Computed values

## NiPd2Zn3 in P4/mmm
r²SCAN results
lattice parameter a: 2.855 Å
unit-cell parameter c: 9.673 Å
crystallographic density D_x: 9.847 g cm⁻³
mean nearest-neighbour (NN) spacing: 2.561 Å
mean bond length at the Pd site for 13-fold coordination: 2.742 Å

## monoclinic ordered Mg0.5Zn2.5Pd in C2/m, monoclinic
HSE06 results
remark: doubtful
mean density of states in a window of roughly ±0.4 eV centred on E_F: 0.234 states/eV per atom

## PtTe5, slab cut parallel to the (100) plane, thickness t ≈ 10 Å
PBEsol results
E_vac − E_F: 4.68 eV

## cubic Nb8Mn3Fe5 in Pm-3m, cubic
SevenNet-l3i5 (machine-learned potential) results
excess enthalpy over a mechanical mixture of Pm-3m NbMn and Pm-3m NbFe: -19.61 meV/atom
ν_VRH: 0.411
polycrystalline P-wave velocity: 5.361 km s⁻¹
transverse acoustic velocity v_T in polycrystalline form: 2.082 km s⁻¹
Debye characteristic temperature from elastic data: 289.0 K

## monoclinic ordered CdSe0.125S0.125Te0.75 in Pm, monoclinic
PET-OMAD-S (machine-learned potential) results
transverse acoustic velocity v_T in polycrystalline form: 1.578 km s⁻¹
Debye characteristic temperature from elastic data: 166.1 K

## Ta3MoSi2C6 in P3m1
r²SCAN results
lattice parameter a: 3.229 Å
unit-cell parameter c: 16.76 Å

## orthorhombic ordered CrW0.5Mo0.5C2 in Pmm2, orthorhombic, Co_Cr (site 2 of 2), site fraction 1/8
BEEF-vdW results
remark: doubtful: it includes the strain energy of another functional's geometry
substitution energy: 1.70 eV

## Li3Al2GaS6 in Cm
PBEsol results
mean bond length at the Al site for 6-fold coordination: 2.428 Å
mean bond length at the Ga site for 6-fold coordination: 2.474 Å

## monoclinic InSiTe3 in C2/m, monoclinic
r²SCAN+D3(BJ)+SOC results
directional harmonic mean hole mass ⟨1/m_h*⟩⁻¹: 0.311 mₑ

## CoVS3 in P21/m, neutral V-on-Co antisite, 30-atom cell, from the pure elements
PET-OMat-S (machine-learned potential) results
remark: doubtful: it includes the strain energy of another functional's geometry
energy of formation: -0.77 eV

## monoclinic ScSbSe2Te in Cm, monoclinic
PET-OMat-S+D3(BJ) (machine-learned potential) results
VRH shear modulus G: 22.92 GPa
polycrystalline Young's modulus (Hill): 57.07 GPa
ν_VRH: 0.245

## monoclinic Ba2Cu3O5 in C2/m, monoclinic, Li_Cu (4-fold site), site fraction 1/15
r²SCAN results
mean density of states in a window of roughly ±0.4 eV centred on E_F: 0.366 states/eV per atom

## monoclinic GeSiC3 in Cm, monoclinic, V_Ge^× (site 1 of 2), 50 atoms per supercell, pure elements as reference
LDA results
remark: doubtful: it includes the strain energy of another functional's geometry
energy of formation: -0.59 eV

## hexagonal Mg3Y3PdCuGa in P-6, hexagonal, Cd_Cu, 25% Cd doping
r²SCAN results
lattice parameter a: 7.506 Å
unit-cell parameter c: 4.090 Å
doped-site bond distance d_avg, averaged over the 6 nearest neighbours: 2.852 Å
relative change in volume per atom: 1.428 %

## rhombohedral Sc4Ru2GaSn in R-3m, rhombohedral, Pb_Sn, site fraction 1/4
r²SCAN results
mean density of states in a window of roughly ±0.4 eV centred on E_F: 0.485 states/eV per atom

## rhombohedral CoNi2Cu5 in R3m, rhombohedral, (11-20) surface, t_film = 5.0 Å
r²SCAN results
magnetic moment: 0.41 μB per atom

## trigonal InGa2N2As in P3m1, trigonal, V_As^×, 24 atoms per supercell, pure elements as reference
PBEsol results
energy of formation: 1.31 eV

## zincite (zinc oxide)
r²SCAN results
lattice parameter a: 3.243 Å
unit-cell parameter c: 5.221 Å
measured: a = 3.25, c = 5.19 Å (zincite)

## MnPd3PtZn3 in Pmmm
r²SCAN+rVV10 results
E_form: -0.61 eV per atom

## orthorhombic Zr2Sn in Pnma, orthorhombic, (001) surface, t_film = 18.2 Å
PBEsol results
surface energy γ: 1.87 J m-2

## hexagonal niobium ditelluride in P-6m2, hexagonal, 2D form, number of layers: 1
rVV10 results
E_vac − E_F: 5.15 eV

## monoclinic ordered GeS0.5Te0.5 in P21/m, monoclinic
SevenNet-l3i5 (machine-learned potential) results
mean atomic volume: 24.9 A^3/atom

## tetragonal Sc4Ru3Co in I4/mmm, tetragonal
r²SCAN+rVV10+SOC results
mean density of states in a window of roughly ±0.4 eV centred on E_F: 0.768 states/eV per atom

## tetragonal ordered AgGa0.5Al0.5Se2 in I-4, tetragonal, Zn_Al, site fraction 1/4
LDA results
remark: doubtful: it includes the strain energy of another functional's geometry
substitution energy: 1.39 eV